First-principles data

crystal & system & method & remark & result \\
\hline
α-cristobalite SiO2(101) with 4.9 single silanols per nm² & reaction O-H* + SiMe3(NMe2) + MeNH2 → O-SiMe3* + HNMe2 + MeNH2 (first ligand exchange), 1.63 nm² cell & rev-vdW-DF2//r2SCAN+rVV10 & not checked against measurements & joint adsorption energy of the two molecules in the pre-reaction state, bound if negative -1.72 eV; E$_{rxn}$ (separated products vs. separated reactants) -0.78 eV; best-site reaction energy including product desorption, from separated reactants to separated products (best of the sites found) -0.94 eV; energy of reaction from isolated reactants to adsorbed products, before any product desorbs -1.36 eV; overall ΔE for desorbing the two volatile by-products 0.58 eV \\
Si(100)-(2×1):H with one H on each dimer atom & etch step (*Si)2(*SiH)SiH + HF(g) + NH3(g) → (*Si)2(*SiH)SiF + H2(g) + NH3(g) (HF replacing H, with NH3 as the proton's relay), periodic surface cell, 1.18 nm² in area & ωB97M-V//r2SCAN+rVV10 with a CCSD(T) cluster correction & not checked against measurements & ΔE$_{co}$-ads of the two molecules prior to reaction (negative means binding) -0.82 eV; reaction energy at infinite separation of both reactants and products -0.91 eV; energy of reaction from the isolated reactants to the adsorbed products, without desorption -1.35 eV; energy change on desorption of both gaseous products 0.43 eV \\
β-Si$_{3}$N$_{4}$(0001) terminated with 6.0 NH$_{2}$ and 6.0 NH groups per nm² & reaction N-HfCl3* + NH3 + NH3 → N-HfCl2(NH2)* + NH3·HCl (co-reactant's ligand exchange; following N-H* + HfCl4 → N-HfCl3* + HCl; the grafted Hf is bonded to one N and three NH2 of the surface), slab model with a 1.50 nm² lateral cell & RPBE//r2SCAN+rVV10 & not checked against measurements & joint adsorption energy of the two molecules in the pre-reaction state, bound if negative -0.31 eV; energy of reaction from isolated reactants to adsorbed products, before any product desorbs 0.29 eV \\
(110) surface of germanium with every outermost atom terminated by a single hydrogen atom & etch step (*Ge)(*GeH)2GeH + HF(g) + NH3(g) → (*Ge)(*GeH)2GeF + H2(g) + NH3(g) (HF replacing H, with NH3 as the proton's relay), simulation box with 1.36 nm² in-plane area & HSE06-D3(BJ)//r2SCAN+rVV10 & not checked against measurements & pre-reaction coadsorption energy of the two molecules (negative values indicate binding) -0.85 eV; energy of reaction for infinitely separated reactants and products -0.23 eV; ΔE$_{rxn}$ from isolated reactants to adsorbed products (before desorption) -0.56 eV; ΔE for desorbing both volatile reaction products 0.33 eV \\